First-principles data

When the neutral Va_{Ni} defect in CoNiB2 [Amm2, no. 38] (periodic cell with 24 atoms) is calculated with PBEsol, the mean outward NN displacement Δr around the defect is -0.042 Å and the displacement d_max of the most displaced host atom is 0.112 Å.
We ran PBE on the neutral Va_{Al} defect in B20 PtAl [P213, no. 198] (periodic cell with 32 atoms) and found that its mean outward NN displacement Δr around the defect is 0.009 Å and its displacement d_max of the most displaced host atom is 0.071 Å.
We ran PBEsol on the neutral Va_{N} defect (next to 3 Hf and 3 Zr) in HfZr2N3 [P21/m, no. 11] (periodic cell with 24 atoms) and found that its mean outward NN displacement Δr around the defect is 0.051 Å and its displacement d_max of the most displaced host atom is 0.075 Å.
We ran PBE on the neutral Va_{Sr} defect in Sr4Bi3 [I-43d, no. 220] (periodic cell with 28 atoms) and found that its mean outward NN displacement Δr around the defect is -0.080 Å and its displacement d_max of the most displaced host atom is 0.495 Å.